Computed values

At the HSE06 hybrid DFT level, the V$_{Ge}$–V$_{Si}$ pair in zinc-blende SiGe (F-43m, #216) (an ordered alloy, charge -2, spin 1, about Cs symmetry, nucleus: Si with 4 Ge at 2.40 to 2.42 Å, 8.06 Å from the atom with the most spin, mean of 2 alike) (remark: the isotropic part lacks core polarization) shows a ²⁹Si isotropic hyperfine coupling constant of -6.34 MHz and a silicon-29 dipolar hyperfine coupling constant (A∥ − A$_{iso}$)/2 of -1.06 MHz.
At the r2SCAN + Landauer transport level, C at the asymmetric 35.4° grain boundary (1 -4 1)/(-11 -4 5) (Σ27) in fcc Cu (lowest arrangement found, 2.46 solute atoms per nm²) (remark: this method missed its lab check on pure metals' clean boundaries; the solute changed the boundary's structure) shows a Δγ$_{GB}$ (specific resistance change from the clean GB) of 0.182 fΩ m², an AR of 0.349 fΩ m², a mean electron reflectance of 28.3 % and a specific Landauer conductance (per unit area) of 0.8107 ×10¹⁵ S/m².